Calculations on Ge-doped BAs (F-43m, 3.12% of B sites substituted, 1.1×10²¹ cm⁻³) (neutral dopants arranged periodically, fixed undoped r2SCAN cell, without spin-orbit interaction) with r²SCAN (remark: not checked against measurements) yield an rms electron–impurity matrix element times supercell volume at momentum transfer 0.66 Å⁻¹, 0.01 eV from the band edge of 11 eV Å³.

Calculations on MgZnO2 (Pmc21) with 12.5% of the Zn sites occupied by Al (2.6×10²¹ cm⁻³) (chemically ordered alloy, periodic neutral impurities, r2SCAN lattice of the undoped host, spin-orbit coupling neglected) with LAK on r²SCAN geometries (remark: not checked against measurements) yield an rms electron–impurity matrix element times supercell volume at momentum transfer 0.96 Å⁻¹, 1.88 eV from the band edge of 21 eV Å³.

With TASK on r²SCAN geometries, we obtain for substitutionally Sb-doped Zn2SnO4 (P4122) (12.5% of Sn sites, 1.5×10²¹ cm⁻³) (neutral dopants arranged periodically, fixed undoped r2SCAN cell, without spin-orbit interaction) (remark: not checked against measurements) an rms electron–impurity matrix element times supercell volume at momentum transfer 0.81 Å⁻¹, 1.69 eV from the band edge of 96 eV Å³.

With HSE06 on r²SCAN geometries, we obtain for the P6₃mc phase of InN with 2.78% of its indium atoms replaced by tin (8.9×10²⁰ cm⁻³) (neutral dopants arranged periodically, fixed undoped r2SCAN cell, without spin-orbit interaction) (remark: not checked against measurements) an rms electron–impurity matrix element times supercell volume at momentum transfer 0.55 Å⁻¹, 1.44 eV from the band edge of 43 eV Å³.

With r²SCAN, we obtain for α-Ga2O3 (R-3c) with Si on 1.56% of the Ga sites (6.5×10²⁰ cm⁻³) (periodic array of neutral dopants, at the undoped r2SCAN lattice, no spin-orbit coupling) (remark: not checked against measurements) an rms electron–impurity matrix element times supercell volume at momentum transfer 0.59 Å⁻¹, 1.04 eV from the band edge of 12 eV Å³.

Calculations on Cl_O-doped rutile-type GeO2 (P42/mnm) at 2.08% O-site occupancy (1.5×10^21 cm^-3) (neutral dopants arranged periodically, fixed undoped r2SCAN cell, without spin-orbit interaction) with LAK on r²SCAN geometries (remark: not checked against measurements) yield an rms electron–impurity matrix element times supercell volume at momentum transfer 0.73 Å⁻¹, 1.54 eV from the band edge of 67 eV Å³.

Calculations on InSb (F-43m) with Si on 1.56% of the In sites (2.3×10²⁰ cm⁻³) (periodic array of neutral dopants, at the undoped r2SCAN+rVV10 lattice, no spin-orbit coupling) with r²SCAN (remark: not checked against measurements) yield an rms electron–impurity matrix element times supercell volume at momentum transfer 0.83 Å⁻¹, 0.75 eV from the band edge of 320 eV Å³.

With HSE06 on r²SCAN geometries, we obtain for ZnO (P63mc) with Ti on 6.25% of the Zn sites (2.6×10²¹ cm⁻³) (periodic array of neutral dopants, at the undoped r2SCAN lattice, site symmetry m, no spin-orbit coupling) (remark: not checked against measurements; another form is close in energy, and other methods may prefer it) an rms electron–impurity matrix element times supercell volume at momentum transfer 0.60 Å⁻¹, 1.05 eV from the band edge of 13 eV Å³.

With r²SCAN, we obtain for Si3Ge (P-4m2) with P on 1.04% of the Si sites (3.8×10²⁰ cm⁻³) (ordered alloy, periodic array of neutral dopants, site beside 4 Si, at the undoped r2SCAN lattice, site symmetry -42m, no spin-orbit coupling) (remark: not checked against measurements; another form is close in energy, and other methods may prefer it) an rms electron–impurity matrix element times supercell volume at momentum transfer 0.57 Å⁻¹, 0.21 eV from the band edge of 22 eV Å³.

Calculations on Se-doped BP (F-43m, 3.12% of P sites substituted, 1.3×10²¹ cm⁻³) (neutral dopants arranged periodically, fixed undoped r2SCAN cell, without spin-orbit interaction) with TASK on r²SCAN geometries (remark: not checked against measurements) yield an rms electron–impurity matrix element times supercell volume at momentum transfer 0.69 Å⁻¹, 0.04 eV from the band edge of 7 eV Å³.

With LAK on r²SCAN geometries, we obtain for MgZnO2 (Pmc2₁) containing 6.6×10²⁰ cm⁻³ Mo dopants on Zn sites (Mo occupancy of 3.12% of the Zn sites) (ordered alloy, periodic array of neutral dopants, at the undoped r2SCAN lattice, site symmetry 1, no spin-orbit coupling) (remark: not checked against measurements; another form is close in energy, and other methods may prefer it) an rms electron–impurity matrix element times supercell volume at momentum transfer 0.56 Å⁻¹, 0.78 eV from the band edge of 72 eV Å³.

With LAK on r²SCAN geometries, we obtain for anatase TiO2 (I41/amd) with Sn at 1.56% of the Ti positions and a dopant density of 4.6 × 10²⁰ /cm³ (neutral dopants arranged periodically, fixed undoped r2SCAN cell, without spin-orbit interaction) (remark: not checked against measurements) an rms electron–impurity matrix element times supercell volume at momentum transfer 0.66 Å⁻¹, 0.12 eV from the band edge of 59 eV Å³.

Calculations on α-Ga2O3 (R-3c) with Mo on 3.12% of the Ga sites (1.3×10²¹ cm⁻³) (periodic array of neutral dopants, at the undoped r2SCAN lattice, no spin-orbit coupling) with LAK on r²SCAN geometries (remark: not checked against measurements) yield an rms electron–impurity matrix element times supercell volume at momentum transfer 0.70 Å⁻¹, 1.31 eV from the band edge of 45 eV Å³.

With LAK on r²SCAN geometries, we obtain for diamond (Fd-3m) with Sn_C defects at a concentration of 5.5×10²¹ cm⁻³ (site fraction 3.12%) (neutral dopants arranged periodically, fixed undoped r2SCAN cell, without spin-orbit interaction) (remark: not checked against measurements) an rms electron–impurity matrix element times supercell volume at momentum transfer 1.25 Å⁻¹, 0.34 eV from the band edge of 37 eV Å³.

With r²SCAN, we obtain for Sb-doped InP (F-43m, 6.25% of P sites substituted, 1.2×10²¹ cm⁻³) (ordered doping with neutral centers, lattice parameters constrained to undoped r2SCAN+rVV10 values, excluding spin-orbit coupling) (remark: not checked against measurements) an rms electron–impurity matrix element times supercell volume at momentum transfer 1.07 Å⁻¹, 0.81 eV from the band edge of 46 eV Å³.

With LAK on r²SCAN geometries, we obtain for Si3Ge (P-4m2) with Pb on 1.04% of the Si sites (3.8×10²⁰ cm⁻³) (ordered alloy, periodic array of neutral dopants, site beside 2 Si and 2 Ge, at the undoped r2SCAN lattice, site symmetry mm2, no spin-orbit coupling) (remark: not checked against measurements; another form is close in energy, and other methods may prefer it) an rms electron–impurity matrix element times supercell volume at momentum transfer 0.57 Å⁻¹, 0.21 eV from the band edge of 39 eV Å³.

Calculations on Sb-doped GaAs (F-43m, 6.25% of As sites substituted, 1.4×10²¹ cm⁻³) (neutral dopants arranged periodically, fixed undoped r2SCAN cell, without spin-orbit interaction) with TASK on r²SCAN geometries (remark: not checked against measurements) yield an rms electron–impurity matrix element times supercell volume at momentum transfer 1.11 Å⁻¹, 0.41 eV from the band edge of 46 eV Å³.

Calculations on β-Ga2O3 (C2/m) with Lu on 4.17% of the Ga sites (1.6×10²¹ cm⁻³) (periodic array of neutral dopants, site beside 6 O, at the undoped r2SCAN lattice, site symmetry m, no spin-orbit coupling) with HSE06 on r²SCAN geometries (remark: not checked against measurements) yield an rms electron–impurity matrix element times supercell volume at momentum transfer 0.67 Å⁻¹, 1.21 eV from the band edge of 41 eV Å³.

With LAK on r²SCAN geometries, we obtain for In-doped GaP (F-43m, 7.7×10²⁰ cm⁻³, 3.12% of Ga sites substituted) (neutral dopants arranged periodically, fixed undoped r2SCAN cell, without spin-orbit interaction) (remark: not checked against measurements) an rms electron–impurity matrix element times supercell volume at momentum transfer 1.15 Å⁻¹, 0.03 eV from the band edge of 10 eV Å³.

With LAK on r²SCAN geometries, we obtain for Y-doped GaN (P63mc, 6.25% of Ga sites substituted, 2.7×10²¹ cm⁻³) (neutral dopants arranged periodically, fixed undoped r2SCAN cell, without spin-orbit interaction) (remark: not checked against measurements) an rms electron–impurity matrix element times supercell volume at momentum transfer 0.61 Å⁻¹, 1.21 eV from the band edge of 39 eV Å³.

Calculations on GaSb (F-43m) with Se on 3.12% of the Sb sites (5.5×10²⁰ cm⁻³) (periodic array of neutral dopants, at the undoped r2SCAN+rVV10 lattice, no spin-orbit coupling) with LAK on r²SCAN geometries (remark: not checked against measurements) yield an rms electron–impurity matrix element times supercell volume at momentum transfer 0.89 Å⁻¹, 0.14 eV from the band edge of 180 eV Å³.

With TASK on r²SCAN geometries, we obtain for N-doped InSb (F-43m, 9.0×10²⁰ cm⁻³, 6.25% of Sb sites substituted) (ordered doping with neutral centers, lattice parameters constrained to undoped r2SCAN+rVV10 values, excluding spin-orbit coupling) (remark: not checked against measurements; the doped cell's gap is inverted; the doped cell is a semimetal) an rms electron–impurity matrix element times supercell volume at momentum transfer 0.96 Å⁻¹, 0.72 eV from the band edge of 170 eV Å³.

Calculations on MgZnO2 (Pmc21) with 12.5% of the Mg sites occupied by Ce (2.6×10²¹ cm⁻³) (chemically ordered alloy, periodic neutral impurities, r2SCAN lattice of the undoped host, spin-orbit coupling neglected) with HSE06 on r²SCAN geometries (remark: not checked against measurements) yield an rms electron–impurity matrix element times supercell volume at momentum transfer 0.96 Å⁻¹, 1.88 eV from the band edge of 41 eV Å³.

Calculations on Y-doped InSb (F-43m, 4.5×10²⁰ cm⁻³, 3.12% of In sites substituted) (ordered doping with neutral centers, lattice parameters constrained to undoped r2SCAN+rVV10 values, excluding spin-orbit coupling) with TASK on r²SCAN geometries (remark: not checked against measurements) yield an rms electron–impurity matrix element times supercell volume at momentum transfer 0.83 Å⁻¹, 0.74 eV from the band edge of 120 eV Å³.

Calculations on ZnS in the cubic F-43m structure with 3.12% of the Zn atoms replaced by Al (8.0×10²⁰ cm⁻³) (neutral dopants arranged periodically, fixed undoped r2SCAN cell, without spin-orbit interaction) with LAK on r²SCAN geometries (remark: not checked against measurements) yield an rms electron–impurity matrix element times supercell volume at momentum transfer 0.58 Å⁻¹, 1.17 eV from the band edge of 17 eV Å³.

With TASK on r²SCAN geometries, we obtain for cubic SrTiO3 (Pm-3m) doped with Ta on 12.5% of the Ti sites (2.1×10²¹ cm⁻³) (neutral dopants arranged periodically, fixed undoped r2SCAN cell, without spin-orbit interaction) (remark: not checked against measurements; forms that distort the whole host were lower) an rms electron–impurity matrix element times supercell volume at momentum transfer 0.80 Å⁻¹, 0.09 eV from the band edge of 8 eV Å³.

Calculations on V-doped β-Ga2O3 (C2/m, 8.33% of Ga sites substituted, 3.2×10²¹ cm⁻³) (uncharged dopants in a regular array, each next to 6 oxygen atoms, r2SCAN lattice as before doping, SOC ignored) with LAK on r²SCAN geometries (remark: not checked against measurements) yield an rms electron–impurity matrix element times supercell volume at momentum transfer 0.87 Å⁻¹, 1.74 eV from the band edge of 26 eV Å³.

With LAK on r²SCAN geometries, we obtain for α-Ga2O3 (R-3c) containing 1.3×10²¹ cm⁻³ substitutional Nb on Ga sites (3.12% site fraction) (neutral dopants arranged periodically, fixed undoped r2SCAN cell, without spin-orbit interaction) (remark: not checked against measurements) an rms electron–impurity matrix element times supercell volume at momentum transfer 0.70 Å⁻¹, 1.31 eV from the band edge of 39 eV Å³.

Calculations on Mn-doped InGaZnO4 (R3m, 11.1% of Zn sites substituted, 1.4×10²¹ cm⁻³) (Ga/Zn layer-ordered crystal, periodic neutral dopants, pristine r2SCAN cell, no SOC) with TASK on r²SCAN geometries (remark: not checked against measurements) yield an rms electron–impurity matrix element times supercell volume at momentum transfer 0.73 Å⁻¹, 1.51 eV from the band edge of 19 eV Å³.

Calculations on InN (P63mc) with Ge on 2.78% of the In sites (8.9×10²⁰ cm⁻³) (periodic array of neutral dopants, at the undoped r2SCAN lattice, no spin-orbit coupling) with LAK on r²SCAN geometries (remark: not checked against measurements) yield an rms electron–impurity matrix element times supercell volume at momentum transfer 0.55 Å⁻¹, 1.44 eV from the band edge of 38 eV Å³.

With TASK on r²SCAN geometries, we obtain for Ge-doped ZnO (P63mc, 2.78% of Zn sites substituted, 1.2×10²¹ cm⁻³) (neutral dopants in a periodic supercell, lattice constants fixed at the undoped r2SCAN values, 3m site symmetry, without SOC) (remark: not checked against measurements; another form is close in energy, and other methods may prefer it) an rms electron–impurity matrix element times supercell volume at momentum transfer 0.60 Å⁻¹, 1.05 eV from the band edge of 130 eV Å³.

With TASK on r²SCAN+rVV10 geometries, we obtain for O-substituted 2H-MoSe2 (P63/mmc, 1% of Se replaced, N_O = 3.2×10²⁰ cm⁻³) (layered bulk, neutral dopants in a periodic supercell, undoped r2SCAN+rVV10 lattice parameters, without SOC) (remark: not checked against measurements) an rms electron–impurity matrix element times supercell volume at momentum transfer 0.76 Å⁻¹, 0.00 eV from the band edge of 19 eV Å³.